Relaxed structures from a DFT study of the gas-phase ligand exchange MoI4 + BCl3 → MoClI3 + BCl2I

They can include metastable forms and fragments. Learned potentials proposed many of the starting structures.

The reactants' complex (1 B, 3 Cl, 4 I and 1 Mo atoms, triplet), relaxed in ωB97X-D3(BJ):
9
pbc="F F F"
Mo 0.583 -1.341 1.383
I 2.82 -1.597 0.224
I 0.704 -2.482 3.638
I -1.256 -2.411 0.018
I 0.063 1.112 1.762
Cl -0.286 3.348 -1.547
B -0.728 1.678 -1.748
Cl -2.373 1.176 -1.5
Cl 0.473 0.517 -2.229

An intermediate (1 B, 3 Cl, 4 I and 1 Mo atoms, triplet), relaxed in ωB97X-D3(BJ):
9
pbc="F F F"
Mo 0.734 1.185 -0.26
I 3.259 0.916 -0.127
I -0.949 0.45 1.611
I -0.181 1.443 -2.605
I 0.618 3.647 0.456
Cl -2.393 -1.653 -0.595
B -0.943 -1.66 0.429
Cl -0.783 -2.951 1.633
Cl 0.637 -1.378 -0.542
